First-principles data

crystal, space group, method, result
β-cobalt tetraborate, -, r2SCAN+U, "b-axis hole mass mh,b 8.3 m_0; mh* (∥ c) 20 m_0; hole effective mass along the a axis 36 m_0"
Mg1 Mn1 O12 V4, C2, r2SCAN+U, "hole effective mass at 3° from the a axis 2.6 m_0; b-axis hole mass mh,b 4.9 m_0; valence-band hole effective mass at an angle of 3° to the reciprocal axis c* 31 m_0"
iron dititanate, C2/c, r2SCAN+U, "b-axis hole mass mh,b 3.0 m_0; mh* (∥ c) 4.6 m_0"
Cs2Rb2TeSe, P4mm, r2SCAN+rVV10, m* of holes parallel to the (001) plane 4.2 m_0; mh* (∥ c) 4.4 m_0
Ca2 Ir1 O6 Sr1, P2_1/c, r²SCAN, "effective mass of holes at 7° to the c-axis 4.3 m_0; b-axis hole mass mh,b 5.6 m_0; mh* (7° from a*) 12 m_0"
BiZn2ScO6, R3, r²SCAN, m* of holes parallel to the (001) plane 3.9 m_0; mh* (∥ c) 5.5 m_0
Y3CuO6, P-1, r²SCAN, hole mass mh at 2° off the b-axis 0.59 m_0; hole effective mass at 3° from the a axis 11 m_0
As6 H4 Mg7 O24, P-1, r²SCAN, hole eff. mass (21° from [101]) 2.2 m_0; m*h (∥ [10−1]) 4.6 m_0